First-principles data

Within r2SCAN+U, SrCrVO5 (C2/c) is found to have a calculated density of 4.37 g/cm3. Within r²SCAN, Gd₂Pd₂Tl (#127) is found to have a calculated density of 10.74 g/cm3, a ΔE vs. competing phases of -33 meV atom⁻¹, a cohesive energy per atom of 4.45 eV/atom and a total DOS at the Fermi energy of 0.53 per eV per atom. NbI₃Br₂ (#194) was studied in optB86b-vdW, where its calculated density equals 4.10 g/cm3. Ge₃VO₇(OH) (#6) was studied in r²SCAN, where its calculated density equals 5.62 g/cm3, its ΔE vs. competing phases equals 52 meV atom⁻¹ and its cohesive energy per atom equals 5.03 eV/atom.